Crystal; Space group; Method; Result
SrAl2Te2Se2; Cccm; r²SCAN+SOC; "VB spin splitting 0.00 meV; coefficient α of the SOC-induced valence-band spin splitting 0.00 eV Å; spin-orbit-induced spin splitting in the conduction band 0.00 meV; spin-splitting coefficient α for conduction electrons 0.00 eV Å"
Sr₂Al₂Si; C2/m, no. 12; r2SCAN; "distance between the nearest aluminum and silicon atoms 2.50 Å; distance between the nearest strontium and aluminum atoms 3.27 Å; distance between the nearest strontium and silicon atoms 3.29 Å"